Within r2SCAN with HSE06 band edges, V<sub>Ca</sub> in rhombohedral TiSc<sub>2</sub>CaO<sub>6</sub> [R3, rhombohedral] (in the growth that favours it most) (remark: further charges may be stable) is found to have a defect formation energy E^f for a mid-gap Fermi level of 0.30 eV.

Within r2SCAN with HSE06 band edges, Pm<sub>Cd</sub> in orthorhombic ZnCd<sub>3</sub>O<sub>4</sub> [Pmn2<sub>1</sub>, orthorhombic] (site 2a at 0 0.16 0, in the growth that favours it most) (remark: further charges may be stable; Its formation energy is below zero at every Fermi level, so either the crystal takes up this defect in bulk, or a competing phase that would limit it isn't listed) is found to have a defect formation energy E^f for a mid-gap Fermi level of -1.18 eV.

V<sub>I</sub> in laurionite-type PbOHI (in equilibrium with the phases into which the crystal would decompose) was studied in r2SCAN with HSE06 band edges, where its defect formation energy E^f for a mid-gap Fermi level equals 0.51 eV.

Within r2SCAN+rVV10 with HSE06 band edges, V<sub>S</sub> in orthorhombic Nb<sub>2</sub>Cs<sub>5</sub>S<sub>4</sub>Cl<sub>9</sub> [Immm, orthorhombic] (in the growth that favours it most) is found to have a defect formation energy E^f for a mid-gap Fermi level of 0.19 eV.